We ran r2SCAN+rVV10 on dangling bond on a silicon atom with two Si and one O nearest neighbors, in the vicinity of the HfO2/Si(001) interface (0.4 Å into the Si from interface 1, the upper (001) face of Si against HfO2, total charge 0, reaction: Si-H + H2O → Si-OH + H2) (remark: one path at one site in one model; not checked against measurements) and found that its energy of the final state relative to the neutral passivated site alone and H2O in the gas is -0.99 eV.